Compound, Space group, Method, Result
CuSrAs, P6₃/mmc, r2SCAN, hole mass (in the ab plane) 0.16 m_e; hole mass (along c) 0.94 m_e
Ba2SiSe4, Ama2, r²SCAN+rVV10, hole mass (along c) 1.7 m_e; hole mass (along b) 1.8 m_e; hole mass (along a) 1.9 m_e
Ag2Mo2O5(SeO3)2, C2/c, r2SCAN, hole mass (normal to the ab plane) 3.3 m_e; hole mass (along b) 11 m_e; hole mass (along a) 16 m_e
C₇H₅N₃O₂, P-1, r²SCAN+rVV10, hole mass (at 2° from a) 1.4 m_e; hole mass (at 6° from the normal to the ac plane) 18 m_e; hole mass (at 9° from c) 32 m_e